First-principles data

At the rev-vdW-DF2 level, In substituting for one Pd atom at a depth of 4.5 Å in Pd(111) shows an In height above the topmost atoms of the clean surface of -4.48 Å, an off-site relaxation distance of indium of 0.03 Å, a nearest-neighbor In–Pd distance of 2.77 Å, an atoms-in-molecules (AIM) charge of indium of 0.83 e and a max. host atom displacement of 0.07 Å.